DFT results

LaTiNbIr2 [I-4m2] was studied in r²SCAN, where its lanthanum 5d occupation number per atom equals 2.2, its normalized first moment of the occupied La 5d projected density of states about E_F equals -2.35 eV, its lanthanum 4f occupation number per atom equals 0.2, its normalized first moment of the occupied La 4f projected density of states about E_F equals -2.09 eV, its titanium 3d occupation number per atom equals 2.8 and its normalized first moment of the occupied Ti 3d projected density of states about E_F equals -2.26 eV.

SbP4O12 [P21] was studied in r²SCAN, where its antimony 5s occupation number per atom equals 1.3, its occupied Sb 5s band center relative to the valence band maximum equals -7.54 eV, its antimony 5p occupation number per atom equals 1.2, its occupied Sb 5p band center relative to the valence band maximum equals -7.19 eV, its phosphorus 3p occupation number per atom equals 1.0 and its occupied P 3p band center relative to the valence band maximum equals -6.97 eV.

Within r²SCAN, Ba2AgSi [Amm2] is found to have an electronic density of states at the Fermi level N(E_F) of 0.60 per eV per atom.

barium palladium antimonide (Ba3Pd2Sb4) [C2/m] was studied in r²SCAN+rVV10, where its antimony 5p occupation number per atom equals 4.0 and its normalized first moment of the occupied Sb 5p projected density of states about E_F equals -2.50 eV.

actinium silver fluoride (AcAgF4) [P4/mmm] was studied in HSE, where its calculated band gap equals 4.64 eV.

Within r²SCAN, AuBe5-type UPt5 is found to have a net spin moment of 0.00 Bohr magnetons per atom.

Sr6Bi2ON [Fm-3m] was studied in r²SCAN+rVV10, where its electronic density of states at the Fermi level N(E_F) equals 0.23 per eV per atom.

rubidium uranium neptunium sulfide (Rb3U2NpS6) [C2/m] was studied in r²SCAN+rVV10, where its electronic density of states at the Fermi level N(E_F) equals 0.11 per eV per atom.